First-principles data

DFT-PBEsol gives ordered Sn$_{0.5}$Ge$_{0.25}$Si$_{0.25}$ in Pmm2 (remark: doubtful: it includes the strain energy of another functional's geometry) a formation energy from the elements of 0.12 eV atom⁻¹.
DFT-PBE predicts that TiSiO4 in C2221 has a formation energy from the elements of -2.91 eV atom⁻¹.